Calculated properties

Formula & System & Method & Remark & net Ru loading per cycle at T = 400 °C [atoms/nm²] \\
\hline
thermal ALD of Ru on Ru(0001) from [RuCl2(CO)3]2, then Al(CH3)3 & doses: 10 Pa for 2 s then 100 Pa for 10 s, with 5 s purges & a mean-field microkinetic model on r2SCAN+rVV10//rev-vdW-DF2 (worse than guessing on published processes) & this model missed its lab check; the model has no sink for the precursor's carbon, so any that stays limits growth; no growth of Ru, with solid C favoured; that may be false, as this functional puts deposition too far uphill; the outcome rests on a by-product's vapour pressure, which is very unsure & 0.00 \\